Calculated properties

With DFT-LDA, we obtain for HfVGe (I4/mmm) (remark: doubtful: it includes the strain energy of another functional's geometry) an E_f of -0.6 eV/atom.
Calculations on V substituting for Ta in WTaTe4 (P-6m2) (1 in 4) with rev-vdW-DF2 yield an electronic density of states near the Fermi level (within about 0.4 eV) of 0.404 states/eV per atom, a spin polarization P close to the Fermi level of -5.71 %, a total spin magnetic moment of the cell of 1.785 Bohr magnetons and a highest spin moment of any atom of 1.194 Bohr magnetons.
With DFT (PBEsol), we obtain for the (0001) surface plane of Cu2HfP2 (P-3m1) (6.1 Å slab) an electronic density of states near the Fermi level (within about 0.2 eV) of 0.195 states/eV per atom.
With DFT (PBEsol), we obtain for the (100) surface plane of AgCu2Al3O6 (C2/m) (6.5 Å slab) a valence band maximum below the vacuum level of 5.6 eV.